[r2SCAN meta-GGA] tetragonal BaSr2Fe2O6 [No. 139] (remark: not the ground state): density of states within about 0.4 eV of the Fermi level = 0.139 states/eV per atom, spin polarisation near the Fermi level = -40.11 %, largest spin moment on one atom = 3.714 μB
[TPSSh] monoclinic ordered Sn0.0625Ge0.125Si0.8125 [No. 8], neutral Si vacancy (V_Si) (site 6 of 9), 32 atoms per supercell (remark: doubtful: the cell, or its vacuum, may be too small for this result): calculated widest gap near the Fermi level = 0.754 eV, calculated gap between filled and empty levels = 0.754 eV